Computed values

Q: What does r²SCAN+D3(BJ)-ATM give for the point defect $\mathrm{Cu_{Ca}}$ in sodalite-type C4A3 (1 out of 8)?
A: The substitution energy is 6.84 eV.

Q: What does HSE06 give for Al substituting for Ge in Cu2GeSe3 (space group P31m) (1 in 6)?
A: The substitution energy is -2.27 eV.

Task: estimate the r²SCAN+rVV10 result for Fe substituting for Si in Nb5Si3 (space group P63/mcm) (1 in 12).
Answer: substitution energy 2.38 eV

Q: What does MACE-MPA-0 (machine-learned potential) give for the point defect $\mathrm{Sb_{Sn}}$ (site 2 of 2) in SnGe$_5$ (space group P1, No. 1) (1 out of 6)?
A: The substitution energy is 0.30 eV.

Q: What does PET-OMat-S+D3(BJ) (machine-learned potential) give for Rh substituting for Zr in ZrGeO4 (space group I41/a) (1 in 8)?
A: The substitution energy is 10.81 eV.

Task: estimate the PBEsol result for the point defect $\mathrm{Zn_{Ga}}$ (4-fold site) in Ga$_3$Au$_4$Sr$_2$Ge (space group C222, No. 21) (1 out of 9) (remark: doubtful: it relaxed to a cell whose proportions differ from the given one's by over 8%).
Answer: substitution energy 0.20 eV

Q: What does HSE06 give for the point defect $\mathrm{Pd_{Cu}}$ in CuCa$_4$ (space group Pm-3m, No. 221) (1 out of 8) (remark: doubtful: it includes the strain energy of another functional's geometry)?
A: The substitution energy is -1.77 eV.

Task: estimate the PBEsol result for the point defect $\mathrm{Co_{Sn}}$ in hexagonal SnPt (1 out of 16).
Answer: substitution energy 2.55 eV

Task: estimate the HSE06 result for the point defect $\mathrm{Nb_{Ag}}$ in silver thioaluminate (AgAlS$_2$) (space group P3m1, No. 156) (1 out of 9) (remark: doubtful: it includes the strain energy of another functional's geometry).
Answer: substitution energy 1.81 eV

Task: estimate the r²SCAN+D3(BJ)-ATM result for the point defect $\mathrm{Te_{Se}}$ (site 3 of 5) in Hg$_2$Cd$_3$Se$_5$ (space group Cm, No. 8) (1 out of 15).
Answer: substitution energy 0.41 eV

Task: estimate the r2SCAN result for the point defect $\mathrm{Pd_{Au}}$ (next to 11 Au, 1 Pt and 1 Sr) in Au$_{11}$PtSr (space group P-1, No. 2) (1 out of 22).
Answer: substitution energy -0.08 eV

Task: estimate the PBEsol result for the point defect $\mathrm{Fe_{Al}}$ (site 2 of 2) in AlIn$_3$As$_4$ (space group Cm, No. 8) (1 out of 6).
Answer: substitution energy 2.25 eV

Task: estimate the r2SCAN result for the point defect $\mathrm{Se_{O}}$ in Zr$_3$O (space group R-3c, No. 167) (1 out of 8).
Answer: substitution energy 4.89 eV

Q: What does rVV10 give for the point defect $\mathrm{Sn_{Te}}$ in stannite-type HgCu$_2$SiTe$_4$ (1 out of 16) (remark: doubtful: it includes the strain energy of another functional's geometry)?
A: The substitution energy is 1.03 eV.

Q: What does r²SCAN+D3(BJ)-ATM give for the point defect $\mathrm{Ag_{Hg}}$ (site 1 of 3) in Hg$_5$BeTe$_6$ (space group Cm, No. 8) (1 out of 15)?
A: The substitution energy is 0.51 eV.

Q: What does r²SCAN+D3(BJ)+SOC give for Pt substituting for Pd (site 2 of 5) in Pd12AuSn3 (space group P4/mmm) (1 in 24) (remark: doubtful: it includes the strain energy of another functional's geometry)?
A: The substitution energy is 0.16 eV.

Task: estimate the PBEsol result for the point defect $\mathrm{Ga_{Si}}$ (next to 7 Hf, 1 Ni and 1 Si) in NiHf$_3$Si$_3$ (space group C2/m, No. 12) (1 out of 18).
Answer: substitution energy 0.81 eV

Task: estimate the vdW-DF2 result for the point defect $\mathrm{Ge_{Bi}}$ in BiGaNi$_5$ (space group P4/mmm, No. 123) (1 out of 4) (remark: doubtful: it includes the strain energy of another functional's geometry).
Answer: substitution energy -0.53 eV

Q: What does r2SCAN give for the point defect $\mathrm{As_{Cu}}$ in Al$_3$Cu$_2$ (space group P-3m1, No. 164) (1 out of 12) (remark: doubtful)?
A: The substitution energy is 1.49 eV.

Q: What does PBEsol give for the point defect $\mathrm{Ag_{Pd}}$ (site 1 of 5) in Pd$_{14}$MnNb (space group P4/mmm, No. 123) (1 out of 28)?
A: The substitution energy is 0.02 eV.

Task: estimate the HSE06 result for the point defect $\mathrm{Si_{C}}$ (next to 2 Ge and 2 Sn) in SnGe$_5$C$_2$ (space group Cm, No. 8) (1 out of 8) (remark: doubtful: it includes the strain energy of another functional's geometry).
Answer: substitution energy -0.74 eV

Task: estimate the r²SCAN+D3(BJ) result for the point defect $\mathrm{Bi_{S}}$ (site 1 of 3) in wurtzite-stannite CZGeS (1 out of 16) (remark: doubtful: it includes the strain energy of another functional's geometry).
Answer: substitution energy 2.84 eV

Q: What does PBEsol give for the point defect $\mathrm{In_{Cd}}$ in ZnCdO$_2$ (space group Cmmm, No. 65) (1 out of 8)?
A: The substitution energy is -0.90 eV.

Task: estimate the LDA result for the point defect $\mathrm{Cl_{C}}$ in AlTi$_2$C MAX phase (space group P6$_3$/mmc, No. 194) (1 out of 8) (remark: doubtful: it includes the strain energy of another functional's geometry).
Answer: substitution energy 0.89 eV